We ran rev-vdW-DF2 on the band of the antisymmetric Si-O stretch of O bonded to two Si (one mode per cell) at the reacting site after the step O-H* + SiMe3(NMe2) → O-SiMe3* + HNMe2 on TMS-functionalized SiO2(101) (α-cristobalite, 2.4 OTMS and 2.4 OH per nm²) (1.6 nm² cell) (remark: one of several forms of this termination; the product may have lower forms) and found that its mean internuclear distance r of the bonds taking part in the stretch is 1.637 angstrom. We ran HISS on Al on Sc's site in cubic Sc2O3 in Ia-3 (on the Sc site with 6 O neighbours at a mean 2.12 Å, net spin 0 μB at charge 0 and 1 μB at charge -1) (remark: this method missed its lab check) and found that its (0/−) CTL above the VBM is 6.36 eV and its (0/−) CTL below the CBM is 0.29 eV. When one impact of a neutral 25 eV O atom on bare Cu(111) surface (incident along the normal, on a line that passes 0.71 Å from Cu at the top and 1.90 Å from Cu at the top, slab at 0 K) is calculated with r2SCAN molecular dynamics (remark: the total energy wasn't well conserved; one trajectory, not a mean), the E_kin of the remaining atoms at the final time step (526 fs) is 3.29 eV, the potential energy change at the end of the simulation (526 fs) is 3.49 eV and the time-integrated power lost through damping to the surrounding solid at the end of the 526 fs trajectory is 8.04 eV. When interstitial H close to the interfaces between SiO2 and both polar basal faces of 4H-SiC (model 3) (2.4 Å into the amorphous SiO2 from interface 2, the C face, (000-1), of 4H-SiC against SiO2, bonded to 1 O at charge +1, bonded to 1 O at charge -1) is calculated with TASK (remark: one site in one model; shallow levels aren't counted; includes a wider rearrangement of the stack; its rebonding leaves an atom further out short of a bond; involves a charge that breaks a bond of the interface's own; the H stays a proton, with its electrons on the stack's own atoms), the equilibrium defect charge at EF − EV = 0, referenced to the 4H-SiC valence band is 0.00 e and the stable defect charge in the n-type limit (EF = E_CBM) of 4H-SiC is -1 e.